Calculated properties

formula  case  theory  remark  IR intensity per cell with the field normal to the surface [km/mol]
α-cristobalite SiO2(101) with 4.9 single silanols per nm²  band of the skeletal bend at CH bonded to two C and Ru (mixed with the antisymmetric Ru-C stretch of CH bonded to two C and Ru; the lower in wavenumber of 2 such; 2 modes per cell) at the reacting site before the step O-Ru(C5H5)* + H2O + H2O → O-Ru(OH)* + CpH + H2O (earlier: RuCp2 binds at O-H and loses Cp as CpH), 1.6 nm² cell  rev-vdW-DF2  not checked against measurements  1.8